Computed values

[optB88-vdW] SrPdAs (P6_3/mmc): lowest optical phonon at the zone centre (negative if imaginary) = 61.24 cm⁻¹
[r2SCAN meta-GGA] Rb3Ag3Sb2 (R-3m): lowest optical phonon at the zone centre (negative if imaginary) = 40.89 cm⁻¹
[HISS] RbBa2O6At (R-3): lowest optical phonon at the zone centre (negative if imaginary) = 69.09 cm⁻¹
[PET-MAD-S 1.6 (machine-learned potential)] Cs5H4F (C2/m): lowest optical phonon at the zone centre (negative if imaginary) = 35.95 cm⁻¹
[r2SCAN meta-GGA] zinc-blende AlAs (F-43m), +0.75% biaxial strain in the (110) plane: lowest optical phonon at the zone centre (negative if imaginary) = 351.1 cm⁻¹, mean lattice thermal conductivity at 300 K = 98.91 W/(m K), mean lattice thermal conductivity at 300 K with a single isotope of each element = 98.91 W/(m K) [experimental value: unstrained AlAs (zincblende, F-43m): thermal conductivity = 91 W/(m K) (298 K)]
[SevenNet-l3i5 (machine-learned potential)] MgNb2O5 (Cmcm): lowest optical phonon at the zone centre (negative if imaginary) = 86.55 cm⁻¹
[SevenNet-l3i5 (machine-learned potential)] BaRu2Sn2 (I4/mmm): lowest optical phonon at the zone centre (negative if imaginary) = 68.82 cm⁻¹
[GAM] CdHg3Se2Te2 (Cmm2): lowest optical phonon at the zone centre (negative if imaginary) = 10.11 cm⁻¹
[r2SCAN meta-GGA] K2Li2SeTe (P4mm), +2.4% uniaxial deformation along [110], cell otherwise fixed: lowest optical phonon at the zone centre (negative if imaginary) = 77.93 cm⁻¹, mean electronic relative permittivity = 3.908, long-wavelength refractive index (mean over directions) = 1.977
[DFT (PBEsol)] BaPt3Ga2 (P6/mmm): lowest optical phonon at the zone centre (negative if imaginary) = 48.25 cm⁻¹, resistivity from phonons at 300 K (in the basal plane) = 36.98 μΩ cm, resistivity from phonons at 300 K (along c) = 5.569 μΩ cm, electron-phonon coupling constant λ = 0.327, electrons' mean free path at 300 K = 11.84 nm
[DFT-LDA] RbMgSb (P4/nmm), under 1 GPa pressure: lowest optical phonon at the zone centre (negative if imaginary) = 65.35 cm⁻¹
[r2SCAN+D3(BJ)] K4SeSO6 (P3m1), -3% (0001) biaxial strain: lowest optical phonon at the zone centre (negative if imaginary) = -60.47 cm⁻¹, mean electronic relative permittivity = 2.518, long-wavelength refractive index (mean over directions) = 1.587, birefringence (extraordinary less ordinary index) = -0.041
[DFT-LDA] ordered Sc0.5In0.5N (I4_1/amd): lowest optical phonon at the zone centre (negative if imaginary) = 144.3 cm⁻¹
[HSE06 hybrid DFT] Hf5Ru3 (P4/mmm): lowest optical phonon at the zone centre (negative if imaginary) = 52.00 cm⁻¹
[DFT (PBEsol)] Sr2Bi2O7 (Imma), -1.6% uniaxial strain along [001]: lowest optical phonon at the zone centre (negative if imaginary) = 35.81 cm⁻¹
[r2SCAN meta-GGA] Cu2HgPbS4 (I-42m), fixed Cu2HgGeS4 cell: lowest optical phonon at the zone centre (negative if imaginary) = 23.94 cm⁻¹
[HISS+SOC] Cs4TeSe (P4/mmm): lowest optical phonon at the zone centre (negative if imaginary) = 35.97 cm⁻¹
[PBE0] NaICl2 (C2/c): lowest optical phonon at the zone centre (negative if imaginary) = 31.42 cm⁻¹
[DFT (PBEsol)] BaTa2O6 (C2/m): lowest optical phonon at the zone centre (negative if imaginary) = 79.25 cm⁻¹, mean electronic relative permittivity = 3.951, mean lattice thermal conductivity at 300 K = 4.493 W/(m K), mean lattice thermal conductivity at 300 K with a single isotope of each element = 4.500 W/(m K), long-wavelength refractive index (mean over directions) = 1.988
[rVV10] orthorhombic Sb2Se3 (Pnma), +2% uniaxial strain along [001]: lowest optical phonon at the zone centre (negative if imaginary) = 13.69 cm⁻¹
[r2SCAN meta-GGA] Li3MoO3F3 (R3), at 6 GPa: lowest optical phonon at the zone centre (negative if imaginary) = 185.8 cm⁻¹, mean electronic relative permittivity = 2.959, long-wavelength refractive index (mean over directions) = 1.720, birefringence (extraordinary less ordinary index) = -0.145
[SevenNet-l3i5 (machine-learned potential)] AuCuAl2Se4 (I-4): lowest optical phonon at the zone centre (negative if imaginary) = 19.77 cm⁻¹
[r2SCAN meta-GGA] BaPdAgGa (R3m): lowest optical phonon at the zone centre (negative if imaginary) = 55.14 cm⁻¹
[PET-OMat-S (machine-learned potential)] CdB2GeO6 (R-3): lowest optical phonon at the zone centre (negative if imaginary) = 127.1 cm⁻¹, mean lattice thermal conductivity at 300 K = 7.248 W/(m K), lattice thermal conductivity across the c axis at 300 K = 8.113 W/(m K), lattice thermal conductivity along the c axis at 300 K = 5.517 W/(m K), mean lattice thermal conductivity at 300 K with a single isotope of each element = 7.508 W/(m K)